| Compound | System | Functional | Remark | Energy barrier for the molecule to penetrate the adlayer, relative to the gas phase [eV] |
|---|---|---|---|---|
| IrCl3 on the Si-terminated IrSi(011) surface (axes b < a < c) with a precoverage of 7.6 Cl per nm² | 1.57 nm² cell | rev-vdW-DF2 | a rough estimate, and no saddle; the path's top lies elsewhere | 1.56 |
| H2 on Al3Ti(110) with Al termination and an Cl precoverage of 11.4 per nm² | 1.4 nm² cell | r2SCAN+rVV10//rev-vdW-DF2 | the layer has a lower arrangement that the search missed; may include a further rebuilding of the surface; a rough estimate, and no saddle | 1.18 |
| Si3H8 on Mo3Si(110) with Si termination and an I precoverage of 5.9 per nm² | 1.35 nm² cell | optB88-vdW//rev-vdW-DF2 | a rough estimate, and no saddle | 0.83 |
| Rh(CH2CHCH2)(CO)2 adsorbed on Si-terminated MnP-type RhSi(011) (axes b < a < c) precovered with 7.6 I per nm² | 1.58 nm² cell | r2SCAN+rVV10//rev-vdW-DF2 | a rough estimate, and no saddle; the path's top lies elsewhere | 1.20 |